DFT results

When orthorhombic titanium hafnium carbide (Ti₂HfC₃) [Immm] is calculated with DFT-PBEsol (remark: without LO-TO splitting), the ω_max(Γ) is 680 cm^-1. When orthorhombic Ag-Bi compound Ag₃Bi [Pmmn] is calculated with DFT-PBEsol (remark: without LO-TO splitting), the ω_max(Γ) is 148 cm^-1. When tetragonal ordered Ta₁.₅Nb₀.₅W [P4/mmm] is calculated with DFT-HSE06 (remark: without LO-TO splitting), the ω_max(Γ) is 207 cm^-1. We ran DFT-r2SCAN on tetragonal V-Pt compound VPt [P4/mmm] (+2% uniaxial strain along [001]) (remark: without LO-TO splitting) and found that its ω_max(Γ) is 215 cm^-1.